First-principles data

When Cu3AsS3 (R3c) (temperature: 600, bands: hse06, carriers: electrons, doping: 19) is calculated with strained cells' stresses (r2SCAN+rVV10), the longitudinal modulus CL as entered in AMSET is 82 GPa.

When TlCuZrS3 (Cmcm) (temperature: 900, bands: hse06, carriers: electrons, doping: 19) is calculated with strained cells' stresses (r2SCAN), the longitudinal modulus CL as entered in AMSET is 82 GPa.

When Si2Te3 (C2/c) is calculated with strained cells' stresses (r2SCAN+rVV10), the longitudinal modulus CL as entered in AMSET is 23 GPa.

When Ag3NSeO3 (R3c) is calculated with strained cells' stresses (r2SCAN), the longitudinal modulus CL as entered in AMSET is 69 GPa.

We ran strained cells' stresses (r2SCAN+rVV10) on ReTeS (F-43m) (temperature: 600, bands: hse06, carriers: holes, doping: 19) and found that its longitudinal modulus CL as entered in AMSET is 154 GPa.

We ran strained cells' stresses (r2SCAN+rVV10) on BaLaThCu3Bi4 (Cc) (temperature: 300, bands: hse06, carriers: holes, doping: 19) and found that its longitudinal modulus CL as entered in AMSET is 124 GPa.

We ran strained cells' stresses (r2SCAN+rVV10) on Ag2ScInTe4 (I-42m) (temperature: 300, bands: hse06, carriers: holes, doping: 19) and found that its longitudinal modulus CL as entered in AMSET is 56 GPa.

When RhIrS3 (R-3) (temperature: 600, bands: hse06, carriers: electrons, doping: 19) is calculated with strained cells' stresses (r2SCAN+rVV10), the longitudinal modulus CL as entered in AMSET is 290 GPa.

We ran strained cells' stresses (r2SCAN) on Sc6MoO12 (R-3) and found that its longitudinal modulus CL as entered in AMSET is 286 GPa.

When Cu2CdSiTe2S2 (C2) is calculated with strained cells' stresses (r2SCAN), the longitudinal modulus CL as entered in AMSET is 101 GPa.

When CdZnSb2 (P21/c) is calculated with strained cells' stresses (r2SCAN), the longitudinal modulus CL as entered in AMSET is 87 GPa.

When MgZn3Sb4 (Pc) (temperature: 600, bands: hse06, carriers: holes, doping: 19) is calculated with strained cells' stresses (r2SCAN+rVV10), the longitudinal modulus CL as entered in AMSET is 90 GPa.

We ran strained cells' stresses (r2SCAN+U) on AgCu3O2 (R-3m) (temperature: 900, bands: hse06, carriers: electrons, doping: 19) and found that its longitudinal modulus CL as entered in AMSET is 102 GPa.

We ran strained cells' stresses (r2SCAN+rVV10) on Mg3HgSe4 (P-43m) and found that its longitudinal modulus CL as entered in AMSET is 72 GPa.

When AgZn2AlTe4 (I-42m) is calculated with strained cells' stresses (r2SCAN+rVV10), the longitudinal modulus CL as entered in AMSET is 79 GPa.

We ran strained cells' stresses (r2SCAN+rVV10) on Bi2SeS2 (Pnma) and found that its longitudinal modulus CL as entered in AMSET is 52 GPa.